DFT results

* AlMe2(OiPr) adsorbed on amorphous SiO2 with 4.1 Si-CH3 per nm², coverage 0.69 per nm², intact: r2SCAN+rVV10 (remark: one small patch, and a learned potential made the glass) length of the shortest adsorbate-to-surface Al-O bond 1.85 angstrom, length of the shortest adsorbate-to-surface O-Si bond 1.76 angstrom, largest Al-O bond length change upon adsorption 0.152 angstrom, largest C-O bond length change upon adsorption 0.051 angstrom, largest Al-C bond length change upon adsorption -0.017 angstrom